Simulation summary

- Co(0001) (clean surface), ordered monolayer of the phosphonic acid C18H39O3P (R-PO(OH)2 → RPO3* + H2, R = octadecyl), surface density 4.76 molecules per nm², 1 in each cell: r2SCAN+rVV10 on rev-vdW-DF2 geometries (remark: this kind of calculation missed its lab check; such changes were mostly too negative) work function difference (coated minus uncoated) -1.88 eV
- α-cristobalite SiO2(101) with 4.9 single silanols per nm², band of the symmetric Si-C stretch of CH3 bonded to Si (mixed with the symmetric Si-O stretch of O bonded to two Si; one mode per cell) at the reacting site before the step O-SiMe3* + AlMe3 → O-AlMe2* + SiMe4 (earlier: SiMe3(NMe2) binds at O-H and loses NMe2 as HNMe2), 1.6 nm² cell: rev-vdW-DF2 (remark: not checked against measurements; less sure, as it couples to atoms that were held) IR intensity per cell from the dynamic dipole normal to the surface 4.5 km/mol
- amorphous Ga-Zn mixed oxide with a molar Ga-to-Zn ratio of 1:1, Zn atom (neighbours O at 1.93, 2.04, 2.13 and 2.45 Å; H at 1.68 Å; nearest metal Ga at 2.86 Å; 1.68 Å from the defect) at interstitial H (charge -1; as H on metal; nearest metals Zn at 1.7 Å, Ga at 1.8 Å, Zn at 3.1 Å, Zn at 3.2 Å and Ga at 3.2 Å): HSE06 ΔSCF on r2SCAN geometries (remark: not checked against measurements; a learned potential made the glass; usually not the lowest form at this charge; without the cell's charged background, about 0.2 eV higher per unit of positive charge) ΔBE(Zn 2p) relative to the Zn mean in the defect-free film -0.54 eV
- zirconium(IV) carbide (Fm-3m, #225), vacancy-mediated migration of silicon, replacing zirconium, with a zirconium-site vacancy as its partner: optB86b-vdW on r2SCAN geometries (remark: not checked against measurements; a lower path may be missing; activation energies built on it missed their lab check) migration energy for three-dimensional diffusion 4.47 eV, E_saddle,max (solute hops) − E_min (solute–vacancy pair) 2.60 eV
- amorphous In-Ga mixed oxide with a molar In-to-Ga ratio of 2:1, In atom (bonded to 5 O at 2.08 to 2.24 Å), quenched structure 3, no defects: HSE06 on r2SCAN geometries (remark: such values missed their lab check, which had only other elements; a learned potential made the glass) C_Q (e²qQ/h) of ¹¹⁵In 160 MHz
- Mg diffusion in the Cu bulk: r2SCAN+rVV10 (remark: the same calculation in r2SCAN missed its lab check) Mg–V pair migration energy (Cu sites) 0.80 eV
- tungstia (P2_1/c, #14), platinum on the tungsten site (PtW): DFT (r2SCAN) (remark: this charge state isn't settled) Bader charge of the Pt atom in charge state +4 2.11 e, Bader charge of the Pt atom in charge state +1 2.21 e, Bader charge of the Pt atom in charge state 0 2.16 e, Bader charge of the Pt atom in charge state -1 2.01 e, Bader charge of the Pt atom in charge state -2 1.94 e
- an extra Rh atom in amorphous sp²-bonded BN, charge -1, mean over cells' lowest sites: DFT (r2SCAN) (remark: the glass is a bond-switching model) atoms-in-molecules (AIM) charge on Rh -0.06 e, net spin moment 0.0 μB
- Si dangling bond (backed by three O) near the interface of SiO2 on Si(001) under 1.5% biaxial compression, 3.6 Å into the amorphous SiO2 from interface 2, total charge 0, reaction: Si• + H2 → Si-H + H: LC-ωPBE (remark: one path at one site in one model; an end point may not be fully relaxed; the same calculation in HSE06 missed its lab check) initial-state energy relative to the isolated neutral dangling bond and gas-phase H2 0.04 eV, energy of the transition state with respect to the neutral dangling bond plus free H2 0.56 eV, final-state energy on the reaction path, measured from the unreacted neutral dangling bond and isolated H2 0.29 eV, total-energy change from separated reactants to separated products 0.26 eV
- gaseous BCl(PH3), name: chloro(phosphine)boron: binary-encounter-Bethe (BEB) theory on G0W0 levels//ωB97X-D3(BJ) (remark: not checked against measurements; a ground state's spin is unsure) electron energy at the peak of the ionisation cross section 62 eV
- GaN (P63mc) with In on 1.39% of the Ga sites (6.1×10²⁰ cm⁻³), periodic array of neutral dopants, at the undoped r2SCAN lattice, no spin-orbit coupling: LAK on r2SCAN geometries (remark: not checked against measurements) valence-band shift ΔEv relative to the undoped crystal, aligned at the host cores 0.005 eV, spectral weight retained by the valence band edge 99 %, indium character of the valence band edge 0.6 %, doping-induced conduction band edge shift (aligned at the host cores) -0.018 eV, spectral weight retained by the conduction band edge 100 %, In-projected weight of the conduction-band edge 1.4 %
- gas-phase reaction Al(CH3CH(CH3)O)(CH3)2 + Si(OH)3(Si(OH)3) → Al(CH3CH(CH3)O)(Si(OH)3)(CH3) + Si(OH)3(CH3), second reactant: a molecular model of an oxygen vacancy, which is an Si-Si bond; surface modeled: silica: transition-state theory with Eckart tunneling on ωB97M-V//ωB97X-D3(BJ) (remark: not checked against measurements; the pair has a much lower bound form, so the molecule may stay on the site instead; another of the model's groups binds in the highest saddle, which may lie too low; a lower saddle may exist; overstated, as the saddle lies below the reactants) log₁₀ of the rate coefficient in cm³ molecule⁻¹ s⁻¹ at 100 °C in the high-pressure limit -20.0, log₁₀ of the rate coefficient in cm³ molecule⁻¹ s⁻¹ at 200 °C in the high-pressure limit -19.8, log₁₀ of the rate coefficient in cm³ molecule⁻¹ s⁻¹ at 300 °C in the high-pressure limit -19.6, log₁₀ of the rate coefficient in cm³ molecule⁻¹ s⁻¹ at 400 °C in the high-pressure limit -19.5